Simulation summary

Q: What does HSE06 on r2SCAN geometries give for an O atom (bonded to 1 In and 2 Ga; 3.51 Å from the defect) at interstitial H (charge +1; as a hydroxyl; nearest metals Zn at 2.4 Å, In at 2.7 Å, In at 2.8 Å, Zn at 2.9 Å and Ga at 3.2 Å) in amorphous In-Ga-Zn oxide (In:Ga:Zn = 1:4:1) (remark: such values missed their lab check; a learned potential made the glass)?
A: The NQCC C_Q for ¹⁷O is 5.40 MHz.

Task: estimate the HSE06 on r2SCAN geometries result for an O atom (bonded to 2 In and 2 Ga; 3.77 Å from the defect) at an O vacancy (charge 0; the missing O was bonded to 1 In and 2 Ga; nearest metals In at 1.5 Å, Ga at 1.9 Å, In at 3.2 Å, Ga at 3.2 Å and Ga at 3.4 Å) in amorphous InGaO_x (In/Ga = 2/1) (remark: such values missed their lab check; a learned potential made the glass; includes a lasting rearrangement of the glass).
Answer: NQCC C_Q for ¹⁷O -1.03 MHz